According to sX-LDA, the (100) surface of K4AgCl5 [I4] (14.3 Å film) has an ionization potential of 6.62 eV. According to r²SCAN, the (001) surface plane of Y3AlSe2 [Immm, orthorhombic] (12.7 Å thick film) has a density of states within about 0.2 eV of the Fermi level of 0.179 states/eV per atom. At the HSE level, the (11-20) surface plane of Ag2PdSn [P-6m2, hexagonal] (7.5 Å thick film) shows a computed band gap of 0.00 eV. According to HSE, the V_Ge⁰ defect (next to 4 Cu and 4 Ta) in TaCuGe2 [P4/nmm, tetragonal] (relative to the pure elements, supercell of 32 atoms) (remark: doubtful: it includes the strain energy of another functional's geometry) has a formation energy of 1.82 eV. At the SOGGA level, Hf6FeNi [Fmmm] shows a density of states within about 0.4 eV of the Fermi level of 1.020 states/eV per atom. At the PBEsol+DMFT level, the Zn_Cu defect in K2CuNiF6 [I4/mmm, tetragonal] (sublattice concentration 1/4) shows a largest lasting moment of a d shell in the paramagnet of 1.917 μB and a largest instantaneous moment of a d shell of 1.937 μB. According to optB86b-vdW, Hg substituting for In in LaPd6In [P4/mmm] (1 in 4) (remark: doubtful: it includes the strain energy of another functional's geometry) has a substitution energy of 1.36 eV. At the PET-OMAD-S (machine-learned potential) level, Zr2IrP [P21/m] shows a shear modulus (Hill average) of 66.38 GPa, a Young's modulus (Hill average) of 175.3 GPa, a Poisson's ratio (Hill average) of 0.321, a longitudinal speed of sound in a polycrystal of 5.132 km/s, a transverse speed of sound in a polycrystal of 2.636 km/s and an elastic Debye temperature of 337.8 K. According to r2SCAN+SOC, the H_i⁰ defect in IrSn4 [C2/m, monoclinic] (30-atom supercell) has a density of states within about 0.4 eV of the Fermi level of 0.318 states/eV per atom. At the BEEF-vdW level, the Cu_Ti⁰ defect (next to 4 Cu and 8 Ti) in Ti3Cu [P4/mmm, tetragonal] (32-atom simulation cell, Cu-rich chemical potentials) (remark: doubtful: it includes the strain energy of another functional's geometry) shows a formation energy of 0.34 eV. According to PBEsol+D3(BJ), the H_i⁰ defect in Cd3Zn3S2Se4 [Pm, monoclinic] (relative to the pure elements, supercell of 24 atoms) (remark: doubtful: it includes the strain energy of another functional's geometry) has a formation energy of 1.79 eV. According to r2SCAN+rVV10, VCr3 [P4/mmm, tetragonal] has a density of states within about 0.4 eV of the Fermi level of 0.566 states/eV per atom.